Calculated properties

- Si–O bond-breaking reaction of the SiO<sub>2</sub> model cluster Si(OSiH<sub>3</sub>)<sub>2</sub>(OH)-OSiH<sub>3</sub> with HF and HCl in water, extra explicit H2O: 3, etchant: 1 mol/L, preassociated, mechanism: associative: r2SCAN-D4/SMD//B3LYP-D4 (remark: this method missed its lab check) Gibbs energy of the product complex relative to the separated reactants (25 °C) 10.5 kJ/mol